{"formula": "NiCu3Al", "sg": "R3m, rhombohedral", "case": "on the lattice of AgCu3Al", "xc": "DFT-PBE", "mean nearest-neighbor separation [Å]": 2.637, "mean Ni-site bond distance (CN = 12) [Å]": 2.677}